DFT results

the reaction CoH(PF3)4* → CoH(PF3)3* + PF3* on Co/Si-terminated CoSi(100) precovered with 2.6 N(CH3)2 per nm², 1.56 nm² cell | harmonic transition-state theory on r2SCAN+rVV10//rev-vdW-DF2 (remark: the same calculation in rev-vdW-DF2 missed its lab check on clean surfaces' barriers; the energy of spin polarization is rev-vdW-DF2's; only an estimate, as no saddle converged; the slab's lower magnetic state isn't used; may be too fast, as any rise to the separated fragments isn't counted) | log10 of the reactive uptake coefficient at 300 °C, excluding site blocking by the layer: -9.0